First-principles data

According to r²SCAN, rhombohedral ordered InAs0.4Sb0.6 (11-20) (space group R-3m) (6.1 Å thick film) has a work function φ of 4.28 eV. At the GGA-PBEsol level, tetragonal InGa2Te4 (101) (space group I-42m) (16.3 Å thick film) shows a work function φ of 5.04 eV. At the r2SCAN+SOC level, a S atom occupying a Te lattice site (site 2 of 3) in a sheet of Ta2Te3 (site fraction 1/18) (remark: doubtful) shows a work function φ of 4.84 eV. According to r²SCAN, orthorhombic PtPd2Cu (001) (space group Cmcm) (3.8 Å thick film) has a work function φ of 5.20 eV. At the r²SCAN level, cubic LaYAgAl (110) (space group F-43m) (7.8 Å thick film) (remark: doubtful: the cell's symmetry or starting geometry may have kept it from a lower structure) shows a work function φ of 3.38 eV. According to r²SCAN, the (0001) surface of Ir3Rh (space group P63/mmc) (11.0 Å film) has a work function φ of 5.57 eV. According to GGA-PBEsol, the (111) surface of Ni8N (space group Fm-3m) (8.2 Å film) has a work function φ of 5.35 eV. At the r2SCAN+D3(BJ) level, a two-dimensional (2D) nanosheet of monoclinic ZrVSe4 (space group P2/m) (2 ML) shows a work function φ of 5.83 eV. At the GGA-PBEsol level, tetragonal Zr2TaGe2 (100) (space group P4/mbm) (6.9 Å thick film) shows a work function φ of 3.83 eV. According to GGA-PBEsol, a (111)-oriented film of IrRh3 (with a thickness of about 11 Å) has a work function φ of 5.39 eV. At the GGA-PBEsol level, tetragonal BaRuIrGe2 (100) (space group I-4m2) (8.5 Å thick film) shows a work function φ of 3.83 eV. According to r²SCAN, orthorhombic Fe5Co6Si (001) (space group Immm) (17.7 Å thick film) has a work function φ of 4.99 eV. In experiments on Pt (Fm-3m), the work function is 5.36 eV (average over surfaces). At the GGA-PBEsol level, the (311) surface of Pt (space group Fm-3m) (5.9 Å film) shows a work function φ of 6.00 eV. At the GGA-PBEsol level, tetragonal Ir2NiO6 (001) (space group P42/mnm) (18.5 Å thick film) shows a work function φ of 5.87 eV. According to r2SCAN+SOC, MnP-type palladium monogermanide (110) (9.1 Å thick film) has a work function φ of 4.49 eV. According to r2SCAN+SOC, rhombohedral Sc4Pd2AuGa (10-10) (space group R-3m) (5.4 Å thick film) has a work function φ of 3.43 eV. At the HSE level, rhombohedral SrAu6Ge (10-10) (space group R-3m) (9.9 Å thick film) shows a work function φ of 4.23 eV. At the r²SCAN level, a (111) film of YbSn3 (about 11 Å thick, with Ge for the outermost Sn) shows a work function φ of 3.62 eV. At the HSEsol level, monoclinic Pt7Cu5 (010) (space group C2/m) (12.1 Å thick film) shows a work function φ of 5.03 eV. According to DFT-LDA, the (100) surface of TaCoNi2 (space group I-4m2) (9.1 Å film) has a work function φ of 4.76 eV. At the r2SCAN+SOC level, tetragonal Nb5Ir4Pd (101) (space group P4/mmm) (11.2 Å thick film) shows a work function φ of 4.13 eV. At the GGA-PBEsol level, the (100) surface of Ag4ZnIn2 (space group C2/m) (11.6 Å film) shows a work function φ of 4.05 eV. At the r²SCAN level, the (10-10) surface of CaNi2 (space group P63/mmc) (13.0 Å film) shows a work function φ of 2.84 eV. At the GGA-PBEsol level, tetragonal Ti3SnC (100) (space group P4/mbm) (11.8 Å thick film) shows a work function φ of 2.93 eV.